| Formula | Space group | Method | Remark | Formation energy from the elements [eV/atom] |
|---|---|---|---|---|
| GePbCSn | P3m1 | GGA-PBEsol | - | 0.74 |
| MoWSe$_{2}$Te$_{2}$ | P$\bar{6}$m2 | DFT-LDA | doubtful: it includes the strain energy of another functional's geometry | -0.35 |
| Ir6MoSi6 | P6/mmm | MACE-MPA-0 (machine-learned potential) | - | -0.24 |
| IrPt2NiSi4 | Pm | DFT-LDA | - | -0.71 |
| GeHfO4 | Cmmm | GGA-PBE | - | -2.45 |
| PbHgSe$_{2}$ | P3m1 | PET-OMat-S (machine-learned potential) | - | -0.28 |
| TaTiC$_{2}$ | P4/mmm | GGA-PBE | - | -0.83 |
| ZnSiN$_{2}$ | P$\bar{6}$m2 | PET-OMat-S (machine-learned potential) | doubtful: it includes the strain energy of another functional's geometry | 0.39 |